First-principles data

isolated Sc atom on unsupported graphene with a tetravacancy centred on one C site, its three neighbours also missing, in its most strongly bound position by r²SCAN+rVV10 (remark: the spin state depends on the k-mesh) => Hirshfeld-partitioned spin magnetization on Sc 0.00 μ_B, total spin magnetic moment 0 μ_B